formula; system; functional; remark; thermochemical threshold Eth(0 K) [eV]
gas-phase dissociative ionization e⁻ + Nb(OEt)3 → Nb(OEt)2 + OEt⁺ (rearranged) + 2 e⁻; -; B2GP-PLYP-D3(BJ)//ωB97X-D3(BJ); not checked against measurements; 10.56
gas-phase ion-pair formation e⁻ + Mo(CO)5(PMe3) → Mo(CO)4(PMe3)⁻ + CO⁺ + e⁻; -; r²SCAN-D4//ωB97X-D3(BJ); not checked against measurements; 14.10
dissociative (e,2e) reaction of gas-phase SiH2Br2 leading to neutral SiHBr2 and the H⁺ ion; -; B2GP-PLYP-D3(BJ)//ωB97X-D3(BJ); not checked against measurements; 17.28
gas-phase dissociative ionization e⁻ + NbEtF4 → NbF4 + C2H5⁺ + 2 e⁻; -; B2GP-PLYP-D3(BJ)//ωB97X-D3(BJ); not checked against measurements; 10.33
gas-phase dissociative ionization e⁻ + SiI(OMe) → Si(OMe)⁺ + I + 2 e⁻; -; r²SCAN-D4//ωB97X-D3(BJ); not checked against measurements; 9.54
dissociative electron attachment to gas-phase NbOF yielding NbO⁻ + F; -; CCSD(T)//ωB97X-D3(BJ); "not checked against measurements; some of this molecule's thresholds have a large triples correction"; 4.51
gas-phase dissociative electron attachment e⁻ + Sn(nBu)Cl3 → SnCl3⁻ + nBu; -; ωB97M-V//ωB97X-D3(BJ); not checked against measurements; -1.22
gas-phase dissociative ionization e⁻ + Ta(OEt)3 → Ta(OEt)2 + OEt⁺ (rearranged) + 2 e⁻; -; r²SCAN-D4//ωB97X-D3(BJ); "not checked against measurements; a ground state's spin is unsure"; 11.06
gas-phase dissociative electron attachment e⁻ + ZnMe(OiPr) → Zn(OiPr)⁻ + CH3; -; ωB97M-V//ωB97X-D3(BJ); not checked against measurements; 1.52
the gas-phase ion-pair formation e⁻ + GaCl2(OCH2CF3) → GaCl(OCH2CF3)⁺ (rearranged) + Cl⁻ + e⁻; -; r²SCAN-D4//ωB97X-D3(BJ); not checked against measurements; 8.21
the gas-phase ion-pair formation e⁻ + (SiMeCl2)2 → CH3SiCl2SiCl2CH2⁺ (rearranged) + H⁻ + e⁻; parent molecule: 1,1,2,2-tetrachloro-1,2-dimethyldisilane; PBE0-D3(BJ)//ωB97X-D3(BJ); not checked against measurements; 9.44
reaction CH2FCHF(g) + e⁻ → C2H3F⁺(g) + F⁻(g) + e⁻; parent molecule: 1,2-difluoroethyl radical; CCSD(T)//ωB97X-D3(BJ); not checked against measurements; 8.84
the gas-phase dissociative electron attachment e⁻ + CF2Cl2 → CFCl2 + F⁻; -; r²SCAN-D4//ωB97X-D3(BJ); not checked against measurements; 1.46
the gas-phase dissociative ionization e⁻ + HfEtCl → HfCl + C2H5⁺ + 2 e⁻; -; B2GP-PLYP-D3(BJ)//ωB97X-D3(BJ); "not checked against measurements; the spin-orbit correction may lower a closed shell slightly too much; spin-contaminated"; 11.04
gas-phase dissociative attachment (e + IrO2(OH) → OH⁻ + IrO2); -; ωB97M-V//ωB97X-D3(BJ); not checked against measurements; 1.73
gas-phase dissociative ionization e⁻ + SiEt3Cl → SiEt2Cl⁺ + C2H5 + 2 e⁻; -; r²SCAN-D4//ωB97X-D3(BJ); not checked against measurements; 10.04
reaction TaClBr(g) + e⁻ → TaCl⁺(g) + Br⁻(g) + e⁻; -; CCSD(T)//ωB97X-D3(BJ); "not checked against measurements; a ground state's spin is unsure"; 8.62
the gas-phase dissociative ionization e⁻ + VCl3I → VCl2I⁺ + Cl + 2 e⁻; -; B2GP-PLYP-D3(BJ)//ωB97X-D3(BJ); not checked against measurements; 11.90
the gas-phase dissociative electron attachment e⁻ + Ta(NEt)Cl3 → Ta(NEt)Cl2 + Cl⁻; -; PBE0-D3(BJ)//ωB97X-D3(BJ); not checked against measurements; 1.37
gas-phase dissociative ionization e⁻ + Zr(NH2)2(NMe2)2 → Zr(NH2)(NMe2)2 + NH2⁺ + 2 e⁻; -; ωB97M-V//ωB97X-D3(BJ); not checked against measurements; 15.39
gas-phase DEA reaction SO2Cl2 + e⁻ → SOCl2 + O⁻; -; PBE0-D3(BJ)//ωB97X-D3(BJ); not checked against measurements; 2.61
gas-phase ion-pair formation e⁻ + Si(OH)2(OMe)2 → Si(OH)2(OMe)⁺ + OCH3⁻ + e⁻; -; ωB97M-V//ωB97X-D3(BJ); not checked against measurements; 10.22
the gas-phase dissociative electron attachment e⁻ + In(MeCp)Me2 → InMe2⁻ + MeCp; -; ωB97M-V//ωB97X-D3(BJ); not checked against measurements; 1.27
gas-phase electron-impact dissociative ionization e + Ru(O2CH)3 → Ru(O2CH)2⁺ + O2CH + 2e; -; ωB97M-V//ωB97X-D3(BJ); not checked against measurements; 12.02
the gas-phase dissociative electron attachment e⁻ + GeHI2 → GeI2⁻ + H; -; PBE0-D3(BJ)//ωB97X-D3(BJ); not checked against measurements; -0.42
gas-phase dissociative electron attachment e⁻ + GeCpCl3 → GeCl3⁻ + Cp; -; B2GP-PLYP-D3(BJ)//ωB97X-D3(BJ); not checked against measurements; -1.11
electron-impact cracking of NbFCl4 gas to NbFCl3⁺ + Cl + 2e⁻; -; B2GP-PLYP-D3(BJ)//ωB97X-D3(BJ); not checked against measurements; 10.93
gas-phase dissociative ionization e⁻ + ReMe4 → ReMe3 + CH3⁺ + 2 e⁻; -; ωB97M-V//ωB97X-D3(BJ); not checked against measurements; 12.45
reaction IrO(OH)(g) + e⁻ → Ir(OH)⁺(g) + O⁻(g) + e⁻; -; CCSD(T)//ωB97X-D3(BJ); "not checked against measurements; some of this molecule's thresholds have a large triples correction"; 13.43
gas-phase dissociative ionization e⁻ + ZrCpH → ZrCp⁺ + H + 2 e⁻; -; PBE0-D3(BJ)//ωB97X-D3(BJ); not checked against measurements; 8.47
the gas-phase dissociative electron attachment e⁻ + PMe2(iPr) → PMe2⁻ + iPr; -; CCSD(T)//ωB97X-D3(BJ); not checked against measurements; 2.33
dissociative electron attachment to gas-phase TiCl(OH) yielding Ti(OH)⁻ + Cl; -; r²SCAN-D4//ωB97X-D3(BJ); not checked against measurements; 4.60